First-principles data

Calculations on the (010) surface plane of LiC2HO2 in P-1 (14.1 Å film) with DFT-LDA yield an EA of 3.64 eV.
With DFT-LDA, we obtain for the (110) surface plane of CsVCl6 in F-43m (10.6 Å film) an EA of 6.29 eV.
Calculations on an ultrathin sheet of KC2N5H4O6 in P1 (2 layers) with DFT-LDA (remark: doubtful) yield an EA of 4.02 eV.
Calculations on the (110) surface plane of Si2CGe in Fmm2 (4.9 Å film) with HSE yield an EA of 4.54 eV.
With DFT-LDA, we obtain for the (11-20) surface of YAlCO in R-3m (6.9 Å film) an EA of 2.43 eV.
With GGA-PBEsol, we obtain for the (010) surface plane of Cu2ZnSiSSe3 in Cm (3.8 Å film) an EA of 3.68 eV.
With GGA-PBEsol, we obtain for the (001) surface plane of Rb2SbF5 in Cmcm (16.9 Å film) an EA of 1.68 eV.
Calculations on the (111) surface plane of Ba2MgH6 in Fm-3m (18.4 Å film) with HSE yield an EA of 0.78 eV.
Calculations on an ultrathin sheet of AcFBrI in R3m (1 layer) with optB86b-vdW (remark: doubtful) yield an EA of 3.13 eV.
With r²SCAN, we obtain for the (110) surface plane of NaO in Cmce (10.7 Å film) an EA of 0.92 eV.
With HSE, we obtain for the (11-20) surface plane of GdZnPO in R-3m (3.9 Å film) an EA of 2.48 eV.
With rev-vdW-DF2, we obtain for the (11-20) surface plane of Pb4SnSSe4 in R3m (6.4 Å film) an EA of 4.11 eV.
With GGA-PBEsol, we obtain for an ultrathin sheet of Sn4Se3S5 (remark: doubtful) an EA of 5.26 eV.
With rVV10, we obtain for an ultrathin sheet of SnS2 in R-3m (3 layers) an EA of 5.56 eV. When SnS2 (P-3m1) is measured, the electron affinity is 4.2 eV.
Calculations on the (010) surface plane of Sc3AsTe3 in P21/m (3.9 Å film) with r²SCAN yield an EA of 4.33 eV.
Calculations on the (11-20) surface plane of K3Na3Bi2 in P3m1 (14.1 Å film) with DFT-LDA yield an EA of 2.85 eV.